First-principles data

| Crystal | Symmetry | System | Functional | Remark | Result |
|---|---|---|---|---|---|
| tetragonal ordered AlP$_{0.5}$As$_{0.5}$ | P4/mmm | - | GFN1-xTB (tight binding) | - | single-crystal elastic constant C44 23.72 GPa; Hill-averaged Poisson ratio 0.315; longitudinal sound velocity v$_{l}$ (polycrystalline) 5.925 km s⁻¹; aggregate shear-wave velocity V$_{S}$ 3.077 km s⁻¹; Debye temperature from elastic constants 400.8 K |
| tetragonal ordered Cd$_{0.5}$Hg$_{0.5}$Se | P-4m2 | - | r2SCAN | - | single-crystal elastic constant C44 21.05 GPa; Hill-averaged Poisson ratio 0.373; longitudinal sound velocity v$_{l}$ (polycrystalline) 3.241 km s⁻¹; aggregate shear-wave velocity V$_{S}$ 1.460 km s⁻¹; Debye temperature from elastic constants 159.0 K |
| tetragonal Ba$_{2}$Co$_{3}$Sb$_{2}$O$_{2}$ | I4/mmm | - | PET-OMat-S (machine-learned potential) | doubtful: it relaxed to a cell whose proportions differ from the given one's by over 8% | single-crystal elastic constant C44 43.73 GPa; Hill-averaged Poisson ratio 0.265; longitudinal sound velocity v$_{l}$ (polycrystalline) 4.202 km s⁻¹; aggregate shear-wave velocity V$_{S}$ 2.376 km s⁻¹; Debye temperature from elastic constants 289.0 K |
| rhombohedral K$_{2}$FeSe$_{2}$O$_{6}$ | R-3m | - | MACE-MPA-0 (machine-learned potential) | - | single-crystal elastic constant C44 8.14 GPa; Hill-averaged Poisson ratio 0.356; longitudinal sound velocity v$_{l}$ (polycrystalline) 4.436 km s⁻¹; aggregate shear-wave velocity V$_{S}$ 2.096 km s⁻¹; Debye temperature from elastic constants 277.2 K |
| rhombohedral SrCa$_{2}$Sc$_{4}$O$_{9}$ | R32 | - | MACE-MPA-0+D3(BJ) (machine-learned potential) | - | single-crystal elastic constant C44 37.83 GPa; Hill-averaged Poisson ratio 0.302; longitudinal sound velocity v$_{l}$ (polycrystalline) 7.382 km s⁻¹; aggregate shear-wave velocity V$_{S}$ 3.930 km s⁻¹; Debye temperature from elastic constants 552.7 K |
| cubic RhCoHgAl | F-43m | - | r2SCAN | doubtful: the cells may be in different spin or electronic states, so their differences needn't come from the stated change | single-crystal elastic constant C44 46.61 GPa |
| hexagonal silver(I) cyanide | P6mm | - | rev-vdW-DF2 | - | single-crystal elastic constant C44 -0.25 GPa; median optical transition energy 5.735 eV |
| tetragonal TaNbCo$_{4}$Mo$_{2}$ | P-4m2 | - | PET-OMat-S (machine-learned potential) | - | single-crystal elastic constant C44 83.42 GPa; Hill-averaged Poisson ratio 0.367; longitudinal sound velocity v$_{l}$ (polycrystalline) 5.042 km s⁻¹; aggregate shear-wave velocity V$_{S}$ 2.312 km s⁻¹; Debye temperature from elastic constants 324.3 K |
| hexagonal Ba$_{6}$AlSbP | P-6 | - | PET-OMat-S (machine-learned potential) | - | single-crystal elastic constant C44 15.33 GPa; Hill-averaged Poisson ratio 0.294; longitudinal sound velocity v$_{l}$ (polycrystalline) 2.831 km s⁻¹; aggregate shear-wave velocity V$_{S}$ 1.529 km s⁻¹; Debye temperature from elastic constants 146.9 K |
| rhombohedral Sn$_{3}$Mg$_{2}$SeTe$_{4}$ | R3m | - | PET-MAD-S 1.6 (machine-learned potential) | - | single-crystal elastic constant C44 31.85 GPa; Hill-averaged Poisson ratio 0.260; longitudinal sound velocity v$_{l}$ (polycrystalline) 3.650 km s⁻¹; aggregate shear-wave velocity V$_{S}$ 2.077 km s⁻¹; Debye temperature from elastic constants 223.7 K |
| tetragonal Cs$_{2}$MgH$_{4}$ | I4/mmm | - | MACE-MPA-0 (machine-learned potential) | - | single-crystal elastic constant C44 6.53 GPa; Hill-averaged Poisson ratio 0.273; longitudinal sound velocity v$_{l}$ (polycrystalline) 3.157 km s⁻¹; aggregate shear-wave velocity V$_{S}$ 1.764 km s⁻¹; Debye temperature from elastic constants 217.4 K |
| CsCoS2 | R3m | same cell size and shape as CsIrS2 | MACE-MPA-0 (machine-learned potential) | - | single-crystal elastic constant C44 21.40 GPa; Hill-averaged Poisson ratio 0.212; longitudinal sound velocity v$_{l}$ (polycrystalline) 3.963 km s⁻¹; aggregate shear-wave velocity V$_{S}$ 2.397 km s⁻¹; Debye temperature from elastic constants 276.0 K |
| tetragonal NiAl$_{2}$B$_{2}$ | P4/mbm | - | PBEsol | - | single-crystal elastic constant C44 72.07 GPa; Hill-averaged Poisson ratio 0.261; longitudinal sound velocity v$_{l}$ (polycrystalline) 8.513 km s⁻¹; aggregate shear-wave velocity V$_{S}$ 4.843 km s⁻¹; Debye temperature from elastic constants 753.4 K |
| tetragonal Sc$_{2}$Ag$_{2}$Cu$_{2}$MgIn | P-4m2 | constrained to the Sc$_{2}$Ag$_{2}$Cu$_{2}$InGa lattice | PET-MAD-S 1.6 (machine-learned potential) | - | single-crystal elastic constant C44 59.13 GPa; Hill-averaged Poisson ratio 0.345; longitudinal sound velocity v$_{l}$ (polycrystalline) 4.530 km s⁻¹; aggregate shear-wave velocity V$_{S}$ 2.201 km s⁻¹; Debye temperature from elastic constants 286.9 K |
| Ti7Mo | P4/mmm | - | SevenNet-0 (machine-learned potential) | doubtful: it relaxed to a cell whose proportions differ from the given one's by over 8% | single-crystal elastic constant C44 21.41 GPa; Hill-averaged Poisson ratio 0.427; longitudinal sound velocity v$_{l}$ (polycrystalline) 5.166 km s⁻¹; aggregate shear-wave velocity V$_{S}$ 1.849 km s⁻¹; Debye temperature from elastic constants 244.3 K |
| tetragonal BAlPSb | P-4m2 | - | PET-OMAD-S (machine-learned potential) | - | single-crystal elastic constant C44 34.08 GPa; Hill-averaged Poisson ratio 0.322; Vickers hardness H$_{V}$ from an empirical formula 5.347 GPa; longitudinal sound velocity v$_{l}$ (polycrystalline) 5.675 km s⁻¹; aggregate shear-wave velocity V$_{S}$ 2.908 km s⁻¹; Debye temperature from elastic constants 364.1 K |
| rhombohedral trizinc dinitride | R-3c | - | PET-OMat-S (machine-learned potential) | - | single-crystal elastic constant C44 26.26 GPa; Hill-averaged Poisson ratio 0.376; longitudinal sound velocity v$_{l}$ (polycrystalline) 5.360 km s⁻¹; aggregate shear-wave velocity V$_{S}$ 2.391 km s⁻¹; Debye temperature from elastic constants 353.5 K |
| hexagonal La$_{3}$CuTiS$_{7}$ | P6$_{3}$ | - | SevenNet-0 (machine-learned potential) | - | single-crystal elastic constant C44 23.23 GPa; Hill-averaged Poisson ratio 0.324; longitudinal sound velocity v$_{l}$ (polycrystalline) 4.222 km s⁻¹; aggregate shear-wave velocity V$_{S}$ 2.152 km s⁻¹; Debye temperature from elastic constants 252.0 K |
| trigonal Ga$_{7}$AlN$_{4}$P$_{4}$ | P3m1 | - | PET-OMat-S (machine-learned potential) | - | single-crystal elastic constant C44 48.19 GPa; Hill-averaged Poisson ratio 0.260; Vickers hardness H$_{V}$ from an empirical formula 8.484 GPa; longitudinal sound velocity v$_{l}$ (polycrystalline) 6.212 km s⁻¹; aggregate shear-wave velocity V$_{S}$ 3.539 km s⁻¹; Debye temperature from elastic constants 464.0 K |
| rhombohedral Ti$_{3}$Mo$_{2}$C$_{2}$N$_{3}$ | R3m | - | PET-OMat-S (machine-learned potential) | - | single-crystal elastic constant C44 153.9 GPa; Hill-averaged Poisson ratio 0.287; longitudinal sound velocity v$_{l}$ (polycrystalline) 8.196 km s⁻¹; aggregate shear-wave velocity V$_{S}$ 4.477 km s⁻¹; Debye temperature from elastic constants 689.8 K |
| rhombohedral Al$_{7}$P$_{2}$AsSb$_{4}$ | R3m | - | PET-MAD-S 1.6 (machine-learned potential) | - | single-crystal elastic constant C44 30.04 GPa; Hill-averaged Poisson ratio 0.267; Vickers hardness H$_{V}$ from an empirical formula 4.967 GPa; longitudinal sound velocity v$_{l}$ (polycrystalline) 5.268 km s⁻¹; aggregate shear-wave velocity V$_{S}$ 2.969 km s⁻¹; Debye temperature from elastic constants 332.6 K |
| rhombohedral DyPdCu$_{3}$Au | R3m | - | MACE-MPA-0 (machine-learned potential) | - | single-crystal elastic constant C44 41.59 GPa; Hill-averaged Poisson ratio 0.342; longitudinal sound velocity v$_{l}$ (polycrystalline) 3.712 km s⁻¹; aggregate shear-wave velocity V$_{S}$ 1.820 km s⁻¹; Debye temperature from elastic constants 241.3 K |
| rhombohedral Sc$_{4}$RuNi$_{2}$Zn | R-3m | - | PBEsol | - | single-crystal elastic constant C44 53.46 GPa; Hill-averaged Poisson ratio 0.301; longitudinal sound velocity v$_{l}$ (polycrystalline) 5.565 km s⁻¹; aggregate shear-wave velocity V$_{S}$ 2.969 km s⁻¹; Debye temperature from elastic constants 391.1 K |
| rhombohedral Sn$_{2}$Ge$_{5}$Se$_{7}$ | R-3m | - | PET-OMAD-S (machine-learned potential) | - | single-crystal elastic constant C44 51.31 GPa; Hill-averaged Poisson ratio 0.290; longitudinal sound velocity v$_{l}$ (polycrystalline) 4.088 km s⁻¹; aggregate shear-wave velocity V$_{S}$ 2.223 km s⁻¹; Debye temperature from elastic constants 260.6 K |
| hexagonal PtNi$_{15}$ | P-6m2 | - | SevenNet-l3i5 (machine-learned potential) | - | single-crystal elastic constant C44 60.45 GPa; Hill-averaged Poisson ratio 0.347; longitudinal sound velocity v$_{l}$ (polycrystalline) 5.626 km s⁻¹; aggregate shear-wave velocity V$_{S}$ 2.721 km s⁻¹; Debye temperature from elastic constants 407.3 K |
| tetragonal Y$_{4}$SnN$_{5}$ | I4/m | - | PET-MAD-S 1.6 (machine-learned potential) | - | single-crystal elastic constant C44 107.1 GPa; Hill-averaged Poisson ratio 0.197; longitudinal sound velocity v$_{l}$ (polycrystalline) 6.786 km s⁻¹; aggregate shear-wave velocity V$_{S}$ 4.171 km s⁻¹; Debye temperature from elastic constants 561.2 K |
| tetragonal K$_{4}$Cd$_{4}$As$_{2}$BiSb | I4mm | - | PBEsol | - | single-crystal elastic constant C44 10.85 GPa; Hill-averaged Poisson ratio 0.266; longitudinal sound velocity v$_{l}$ (polycrystalline) 2.940 km s⁻¹; aggregate shear-wave velocity V$_{S}$ 1.661 km s⁻¹; Debye temperature from elastic constants 178.2 K |
| trigonal In$_{5}$AlP$_{4}$Sb$_{2}$ | P3m1 | - | PET-OMAD-S (machine-learned potential) | - | single-crystal elastic constant C44 20.50 GPa; Hill-averaged Poisson ratio 0.315; Vickers hardness H$_{V}$ from an empirical formula 3.575 GPa; longitudinal sound velocity v$_{l}$ (polycrystalline) 4.226 km s⁻¹; aggregate shear-wave velocity V$_{S}$ 2.195 km s⁻¹; Debye temperature from elastic constants 243.0 K |
| tetragonal SrMg$_{2}$Cu$_{2}$ | I4/mmm | - | PET-OMat-S (machine-learned potential) | - | single-crystal elastic constant C44 22.71 GPa; Hill-averaged Poisson ratio 0.309; longitudinal sound velocity v$_{l}$ (polycrystalline) 4.056 km s⁻¹; aggregate shear-wave velocity V$_{S}$ 2.133 km s⁻¹; Debye temperature from elastic constants 252.2 K |
| tetragonal Zr$_{2}$WAl | P4/mmm | constrained to the Ti$_{2}$WAl lattice | PET-MAD-S 1.6 (machine-learned potential) | - | single-crystal elastic constant C44 77.23 GPa; Hill-averaged Poisson ratio 0.377; longitudinal sound velocity v$_{l}$ (polycrystalline) 5.271 km s⁻¹; aggregate shear-wave velocity V$_{S}$ 2.343 km s⁻¹; Debye temperature from elastic constants 311.9 K |
| trigonal CuAl$_{5}$ | P-3m1 | - | MACE-MPA-0 (machine-learned potential) | - | single-crystal elastic constant C44 30.96 GPa; Hill-averaged Poisson ratio 0.352; longitudinal sound velocity v$_{l}$ (polycrystalline) 5.935 km s⁻¹; aggregate shear-wave velocity V$_{S}$ 2.837 km s⁻¹; Debye temperature from elastic constants 380.1 K |
| tetragonal RhNi$_{3}$Cu$_{4}$ | I4/mmm | - | MACE-MPA-0 (machine-learned potential) | - | single-crystal elastic constant C44 100.9 GPa; Hill-averaged Poisson ratio 0.326; longitudinal sound velocity v$_{l}$ (polycrystalline) 5.101 km s⁻¹; aggregate shear-wave velocity V$_{S}$ 2.594 km s⁻¹; Debye temperature from elastic constants 378.5 K |